Simulation summary

## amorphous SiO2 with one OH group to six Si (modelled as Si36O75H6), reaction Si-O + HBr → Si-Br + H-O of one molecule with one Si-O bond, at one 1.61 Å bond picked as typical, with the attacked Si bonded to 4 O, and the leaving O to 2 Si at an angle of 156° to the bond, with the molecule beside it, before it reacts
r2SCAN+rVV10 results
remark: the glass is a bond-switching model
distance from the attacked Si to the leaving O: 1.62 Å
distance from the attacked Si to the molecule's Br: 4.04 Å
distance from the molecule's Br to the transferred H: 1.42 Å
distance from the leaving O to the transferred H: 2.46 Å